According to DFT (PBEsol), La5SnTe4 (#87) has a c33 of 157.1 GPa, a c44 of 13.92 GPa, a polycrystalline Poisson's ratio ν (Hill average) of 0.293, a speed of sound (longitudinal, polycrystalline) of 3.817 km/s, a transverse sound velocity v_t of the polycrystalline aggregate of 2.066 km/s and a Debye temperature (elastic) of 214.0 K.
At the DFT (PBEsol) level, Ir3Cu2 (R-3m) shows a c33 of 450.8 GPa, a c44 of 98.09 GPa, a polycrystalline Poisson's ratio ν (Hill average) of 0.302, a speed of sound (longitudinal, polycrystalline) of 5.104 km/s, a transverse sound velocity v_t of the polycrystalline aggregate of 2.720 km/s and a Debye temperature (elastic) of 382.9 K.
According to DFT (PBEsol), Ga3NPSb (#156) has a c33 of 154.8 GPa, a c44 of 30.13 GPa, a polycrystalline Poisson's ratio ν (Hill average) of 0.314, a speed of sound (longitudinal, polycrystalline) of 4.721 km/s, a transverse sound velocity v_t of the polycrystalline aggregate of 2.456 km/s and a Debye temperature (elastic) of 303.8 K.
According to DFT (PBEsol), Ti3Ir2Zn3 (P-62m) has a c33 of 260.5 GPa, a c44 of 71.98 GPa, a polycrystalline Poisson's ratio ν (Hill average) of 0.324, a speed of sound (longitudinal, polycrystalline) of 4.906 km/s, a transverse sound velocity v_t of the polycrystalline aggregate of 2.506 km/s and a Debye temperature (elastic) of 336.4 K.